Simulation summary

Compound	Method	Remark	Result
Ti (10-10) covered by Hf2Te (001)	r2SCAN+rVV10	-	work per unit area to separate the interface into two free surfaces 2.55 J/m2; smallest cross-interface atomic separation 2.75 Å; Φ(Hf2Te) − Φ(Ti) -0.573 eV
ScAlN2 (110) [wurtzite (10-10)] covered by SrGd2O4 (001), fit 2	r2SCAN+rVV10	-	work per unit area to separate the interface into two free surfaces 1.75 J/m2; smallest cross-interface atomic separation 1.81 Å; interfacial dipole shift 0.475 eV
CaZrO3 (010) covered by CuAl (001)	r2SCAN+rVV10	this method failed a lab check: work of separation	work per unit area to separate the interface into two free surfaces 1.61 J/m2
P3121 IrGe4(0001) on P63/mmc Sm(0001)	r2SCAN+rVV10	-	work per unit area to separate the interface into two free surfaces 3.34 J/m2; smallest cross-interface atomic separation 2.88 Å; Φ(IrGe4) − Φ(Sm) 1.34 eV
ZrTe (10-10) covered by Li (100)	r2SCAN+rVV10	-	work per unit area to separate the interface into two free surfaces 0.983 J/m2; smallest cross-interface atomic separation 2.62 Å; Φ(Li) − Φ(ZrTe) -1.56 eV
Ba2OTe (001) covered by Mo3Ga (100)	r2SCAN+rVV10	this method failed a lab check: work of separation	work per unit area to separate the interface into two free surfaces 1.39 J/m2
Mo2C (110) with a Pd (111) overlayer	r2SCAN+rVV10	-	reversible work per unit area to separate the interface into two free surfaces 4.18 J/m2; effective work of adhesion min(W_sep, 2γ_metal) 3.78 J/m2; Young's contact angle 0 deg; interface distance d_int 1.79 Å
Cu (111) covered by Yb (111), fit 2	r2SCAN+rVV10	-	work per unit area to separate the interface into two free surfaces 2.56 J/m2; smallest cross-interface atomic separation 2.65 Å; Φ(Yb) − Φ(Cu) -2.10 eV
P63/mmc MoS2(0001) on R-3 NaBiO3(0001)	r2SCAN+rVV10	-	work per unit area to separate the interface into two free surfaces 0.328 J/m2; smallest cross-interface atomic separation 3.03 Å; interfacial dipole shift 0.553 eV
bilayer Bi2TeSe2	r2SCAN+rVV10	this method failed a lab check: work of separation	energy per unit area required to separate the layers 0.297 J/m2
Ca (110) covered by Co2MnAl (110)	r2SCAN+rVV10	-	work per unit area to separate the interface into two free surfaces 2.08 J/m2; smallest cross-interface atomic separation 2.72 Å; Φ(Co2MnAl) − Φ(Ca) 2.00 eV
Sb2Se3 (100) covered by LiO (10-10)	r2SCAN+rVV10	-	work per unit area to separate the interface into two free surfaces 0.184 J/m2; smallest cross-interface atomic separation 2.52 Å; interfacial dipole shift -0.604 eV